## VS [Cmcm], (100) surface, ending in S over V, from the bulk band edges
r2SCAN results
electron affinity: 3.72 eV

## CaZn7O8 [P3m1], (11-20) surface, ending in half a plane of Zn4O2 over O, from the bulk band edges
r2SCAN results
electron affinity: 4.04 eV

## CaHfSiO$_5$ [C2/c, monoclinic], (110) surface plane, outermost layer O, subsurface CaSiO, O and O, from the bulk band edges
HSE06 results
electron affinity: 1.22 eV

## monoclinic As$_2$Te$_3$, (201) surface plane, outermost layer Te, subsurface Te and As, from the bulk band edges
HSE06 results
electron affinity: 4.27 eV

## Ag$_3$TaTe$_2$Se$_2$ [Cmm2, orthorhombic], (110) surface plane, outermost layer half a plane of Ag, subsurface Te, from the bulk band edges
HSE06 results
electron affinity: 2.65 eV

## La$_3$NbO$_7$ [C222$_1$, orthorhombic], (001) surface plane, outermost layer O, subsurface O and LaNb, from the bulk band edges
HSE06 results
electron affinity: 2.13 eV

## BaMg$_2$Si$_2$O$_7$ [C2/c, monoclinic], (11$\bar{2}$) surface plane, outermost layer Ba, subsurface BaO and 4 O, from the bulk band edges
HSE06 results
electron affinity: 0.64 eV

## Zn$_4$SeS$_3$ [R3m, rhombohedral], (10$\bar{1}$16) surface plane, outermost layer Zn$_4$SeS$_3$, subsurface Zn$_4$SeS$_3$, from the bulk band edges
r2SCAN results
electron affinity: 3.79 eV